First-principles data

## hexagonal MoC (molybdenum monocarbide) (P-6m2, #187), dissolved Ag, rich limits set by the pure elements or spontaneous vacancies, ignoring other compounds
optB86b-vdW on r2SCAN geometries results
remark: the same calculation in r2SCAN missed its lab check
activation energy for Mo-vacancy-mediated diffusion at equilibrium under Mo-rich conditions, referenced to the most stable site: 8.55 eV
activation energy for Mo-vacancy-mediated diffusion at equilibrium under C-rich conditions, referenced to the most stable site: 8.10 eV

## orthorhombic Mo2C (dimolybdenum carbide) (Pbcn, #60), dissolved Ta, rich limits set by the pure elements or spontaneous vacancies, ignoring other compounds
RPBE on r2SCAN geometries results
remark: the same calculation in r2SCAN missed its lab check
activation energy for Mo-vacancy-mediated diffusion at equilibrium under Mo-rich conditions, referenced to the most stable site: 5.04 eV
activation energy for Mo-vacancy-mediated diffusion at equilibrium under C-rich conditions, referenced to the most stable site: 4.76 eV